DFT results

LAK on r²SCAN geometries run on amorphous In-Ga-Zn oxide (In:Ga:Zn = 3:1:1), Zn atom (bonded to 5 O; to 3 O without the defect; 2.44 Å from the defect) at interstitial H (charge -1; as a hydroxyl; nearest metals Zn at 2.4 Å, Zn at 2.7 Å, In at 2.7 Å, In at 2.9 Å and In at 2.9 Å) (remark: such values missed their lab check; a learned potential made the glass; metals trap two of the electrons, and in HSE06 such forms are almost never as stable as charge +1; includes a lasting rearrangement of the glass) finished: ⁶⁷Zn NQCC (C_Q) = -18.0 MHz
rev-vdW-DF2 run on adsorbed CC(O)O on Ir(100) finished: shortest C–Ir bond length between adsorbate and surface = 2.08 Å, shortest O–Ir bond length between adsorbate and surface = 2.05 Å, r(C–C) within the adsorbate = 1.52 Å, longest carbon-oxygen bond length in the adsorbate = 1.35 Å